Computed values

1. calcium selenite (CaSeO3) (Pnma, orthorhombic), (110)-oriented surface, 5.2 Å film: DFT-PBE ionisation energy 6.4 eV
2. Mo2S3Te, sheet: DFT (r2SCAN) ionisation energy 5.6 eV
3. θ-aluminum(III) oxide, (001)-oriented surface, 21.9 Å film: PBE+D3(BJ) ionisation energy 6.8 eV
4. ordered HgS0.8Se0.2 (I-4m2, tetragonal), (100)-oriented surface, 4.2 Å film: WC ionisation energy 5.5 eV
5. HfSn2Se6 (C2/m, monoclinic), two-dimensional crystal, 1 layer: DFT-PBEsol ionisation energy 6.0 eV
6. EuSrAsI (R3m, rhombohedral), (11-20)-oriented surface, 4.5 Å film: hybrid DFT (HSE06) ionisation energy 3.8 eV
7. PbSn3O8 (Cmmm), (100) surface, 6.8 Å film: DFT-PBEsol ionisation energy 7.7 eV
8. Li2BiNbO6 (R-3, rhombohedral), (11-20)-oriented surface, 5.1 Å film: HSE06@PBE ionisation energy 8.0 eV